* WNi2O5 (P21/c, no. 14): r²SCAN+U atomic volume 10.5 A^3/atom
* CaCdSe2 (P63/mmc): r2SCAN atomic volume 24.9 A^3/atom
* VMnO3 (Cmcm, no. 63): r²SCAN+U atomic volume 14.8 A^3/atom
* RhLa4H8 (Pm-3m, no. 221): r2SCAN atomic volume 15.1 A^3/atom
* VSn2MgO6 (P-1, no. 2): r²SCAN+U atomic volume 12.6 A^3/atom
* Au4SrS3 (Pnma, no. 62): r2SCAN atomic volume 23.2 A^3/atom
* SnLu2O4 (Immm, no. 71): r²SCAN+rVV10 atomic volume 14.9 A^3/atom
* P2S7 (P-1, no. 2): r²SCAN+rVV10 atomic volume 23.9 A^3/atom
* Ta3N2 (P31m): r2SCAN atomic volume 12.3 A^3/atom
* InGeO (P21/m, no. 11): r2SCAN atomic volume 20.0 A^3/atom
* AgScC (P21/m, no. 11): r2SCAN atomic volume 14.6 A^3/atom
* Ir3Ca (Pc, no. 7): r2SCAN atomic volume 17.5 A^3/atom
* FeTiAsSe2 (P21/m): r²SCAN+rVV10 atomic volume 18.8 A^3/atom
* WRuO5 (P-1, no. 2): r²SCAN+rVV10 atomic volume 11.3 A^3/atom
* ordered InTe0.5Se0.5 (Cm, no. 8): r²SCAN+rVV10 atomic volume 32.7 A^3/atom
* Au3CuTe4 (C2/m, no. 12): r²SCAN+rVV10 atomic volume 23.4 A^3/atom
* TiGeMoS4 (P3m1, no. 156): r²SCAN+rVV10 atomic volume 18.8 A^3/atom
* Cu4BaO5 (C2/m, no. 12): r2SCAN atomic volume 14.2 A^3/atom
* HfSbPS6 (P-1, no. 2): r²SCAN+rVV10 atomic volume 24.0 A^3/atom
* PdHf2O5 (C2), no spin: r2SCAN atomic volume 11.8 A^3/atom
* ZnSi2Bi2 (P3, no. 143): r²SCAN+rVV10 atomic volume 25.7 A^3/atom
* Cu2AsF (P21, no. 4): r²SCAN+rVV10 atomic volume 13.8 A^3/atom
* Ru3CuO12 (R3c, no. 161): r²SCAN+U atomic volume 18.6 A^3/atom
* MnOCl (manganese(III) oxychloride) (P21/m, no. 11): r²SCAN+rVV10 atomic volume 16.4 A^3/atom